Crystal, Symmetry, System, Theory, Remark, Result, lab value
Co3Si, P63/mmc, spins ferromagnetic, GGA-PBE, -, net magnetization 0.00 μ_B/atom, -
SnSi2, Fm-3m, -, r²SCAN, -, formation energy from the elements 0.90 eV per atom, -
HfZr3O8, Cmmm, -, MACE-MPA-0+D3(BJ) (machine-learned potential), -, E − E(Immm ordering) -0.067 meV/atom, -
HfSSe, P2/m, -, HSE, -, computed bandgap 1.28 eV, -
β-Si3N4, P63/m, "+2.4% uniaxial strain along [1-100], other dimensions held", HSE06@PBE, -, computed bandgap 5.85 eV, unstrained Si3N4 (amorphous): band gap 5.0 eV (stoichiometric)
MoO3, Ama2, -, PBE+D3(BJ), -, mass density 3.877 g/cc; mean nearest-neighbour distance 1.744 Å; lattice parameter b 9.280 Å; mean bond length between the Mo site and its 4 nearest neighbours 1.790 Å, "MoO3 (molybdite, Pnma): density 4.709 g/cm³ (X-ray density)"
Zr2Cd, I4/mmm, -, GGA-PBE, doubtful, ρ_0λ within the basal plane 12.16 10⁻¹⁶ Ω m², -
TaNbWC3, Imm2, -, PET-OMat-S (machine-learned potential), -, G_H 177.2 GPa; isotropic Young's modulus in the Voigt–Reuss–Hill (VRH) scheme 446.6 GPa; Poisson's ratio ν_H in the Hill approximation 0.260; longitudinal wave velocity of the polycrystalline aggregate 6.651 km/s; aggregate shear-wave velocity V_S 3.788 km/s; Debye temperature from elastic wave velocities 562.5 K, -
tetragonal HfO2, -, -, PBE+D3(BJ), -, formation energy from the elements -3.48 eV per atom, HfO2 (phase not stated): formation enthalpy -1113 kJ/mol (298 K)
W2SeTe3, P3m1, -, GW (G0W0 from PBE), doubtful, computed minimum direct band gap 1.337 eV, -
Si2CSn, Pmm2, at 12 GPa, optB86b-vdW, -, DOS within ~0.2 eV of E_F 0.236 states/eV per atom; average v_F 8.680 10⁵ m/s, -
SnGeSeTe, Pmc21, -1% biaxial strain in the (100) plane, HSE03, -, computed bandgap 0.64 eV, -